First-principles data

Q: What does r2SCAN+rVV10 give for the reaction In(CH3)3(g) → In(CH3)2* + CH3* (dissociative adsorption; In(CH3)2 goes to the Sb atom and CH3 to the Al atom) at two bonded surface atoms (bare Al and bare Sb) on adsorbate-free AlSb(110) (1.61 nm² surface cell)?
A: The new In-Sb bond length in the product is 2.82 angstrom and the new C-Al bond length in the product is 1.96 angstrom.